First-principles data

regular Si atom (as a self-trapping site) near the interface of SiO2 on the polar faces of 4H-SiC (model 3), 2.6 Å into the amorphous SiO2 from interface 1, the Si face, (0001), of 4H-SiC against SiO2, at a site bonded to 4 O, Fermi level at the VBM of 4H-SiC | HISS (remark: one site in one model; not checked against measurements) | E_f(q = 0) relative to the neutral as-built site: 0.00 eV | E_f(q = -1) relative to the neutral as-built site: 5.35 eV
regular Al atom (as a self-trapping site) near the interface of amorphous Al2O3 on amorphous InGaZn4O7, 3.7 Å into the amorphous Al2O3 from interface 2, at a site bonded to 4 O, Fermi level at the VBM of amorphous InGaZn4O7 | HSE06 (remark: one site in one model; not checked against measurements) | E_f(q = 0) relative to the neutral as-built site: 0.00 eV
regular Si atom (as a self-trapping site) near the interface of SiO2 on Si(001) (model 2), 2.2 Å into the amorphous SiO2 from interface 2, at a site bonded to 4 O, Fermi level at the VBM of Si | HISS (remark: one site in one model; not checked against measurements) | E_f(q = 0) relative to the neutral as-built site: 0.00 eV